At the PBEsol level, Ag2Sb2Se3S3 [Cm] (remark: doubtful: the cell and its end members may not have kept one structure) shows an E_mix (ref. AgSbSe3 and AgSbS3, both Cmcm) of 7.508 meV per atom. According to r2SCAN+D4+SOC, Ag2Sb2SeS5 [Cm, No. 8] (remark: doubtful: it includes the strain energy of another functional's geometry) has an E_mix (ref. AgSbSe3 and AgSbS3, both Cmcm) of 3.002 meV per atom.